{"compound": "MnGa₂Se₂S₂", "space_group": "P1", "method": "DFT-r2SCAN", "upper limit of the phonon spectrum [cm-1]": 367, "highest Γ-point LO phonon wavenumber [cm-1]": 367, "first moment of the normalized phonon density of states [cm-1]": 189, "θD (from mean phonon frequency) [K]": 363, "maximum phonon gap [cm-1]": 32, "zero-point energy [meV/atom]": 35.2}
{"compound": "ZrSeS2", "space_group": "P21/m", "method": "r2SCAN+rVV10", "upper limit of the phonon spectrum [cm-1]": 535, "first moment of the normalized phonon density of states [cm-1]": 212, "θD (from mean phonon frequency) [K]": 406, "maximum phonon gap [cm-1]": 220, "zero-point energy [meV/atom]": 39.4, "specific isochoric heat capacity cv at T = 298 K [J/g·K]": 0.384}
{"compound": "Ba4Cu3ScO9", "space_group": "Pm-3n", "method": "DFT-r2SCAN", "remark": "may be too low, without LO-TO splitting", "upper limit of the phonon spectrum [cm-1]": 713}
{"compound": "BaYCuCoO₅", "space_group": "P4mm", "method": "r2SCAN+U", "upper limit of the phonon spectrum [cm-1]": 672, "highest Γ-point LO phonon wavenumber [cm-1]": 672, "first moment of the normalized phonon density of states [cm-1]": 295, "θD (from mean phonon frequency) [K]": 566, "maximum phonon gap [cm-1]": 17, "zero-point energy [meV/atom]": 54.8}
{"compound": "Ba₇Nb(BO₃)₆", "space_group": "R3̄", "method": "DFT-r2SCAN", "upper limit of the phonon spectrum [cm-1]": 1347, "highest Γ-point LO phonon wavenumber [cm-1]": 1347, "first moment of the normalized phonon density of states [cm-1]": 440, "θD (from mean phonon frequency) [K]": 844, "maximum phonon gap [cm-1]": 165, "zero-point energy [meV/atom]": 81.8}
{"compound": "Cu₃Al", "space_group": "Pmmn", "method": "DFT-r2SCAN", "upper limit of the phonon spectrum [cm-1]": 317, "first moment of the normalized phonon density of states [cm-1]": 191, "θD (from mean phonon frequency) [K]": 367, "maximum phonon gap [cm-1]": 66, "zero-point energy [meV/atom]": 35.6, "specific isochoric heat capacity cv at T = 298 K [J/g·K]": 0.424}
{"compound": "PrCr₂Si₂C", "space_group": "P4/mmm", "method": "DFT-r2SCAN", "upper limit of the phonon spectrum [cm-1]": 625, "first moment of the normalized phonon density of states [cm-1]": 284, "θD (from mean phonon frequency) [K]": 545, "maximum phonon gap [cm-1]": 73, "zero-point energy [meV/atom]": 52.8, "specific isochoric heat capacity cv at T = 298 K [J/g·K]": 0.402}
{"compound": "LiSrPO₄ (lithium strontium phosphate)", "space_group": "P6₁", "method": "DFT-r2SCAN", "upper limit of the phonon spectrum [cm-1]": 1115, "highest Γ-point LO phonon wavenumber [cm-1]": 1115, "first moment of the normalized phonon density of states [cm-1]": 455, "θD (from mean phonon frequency) [K]": 873, "maximum phonon gap [cm-1]": 295, "zero-point energy [meV/atom]": 84.6}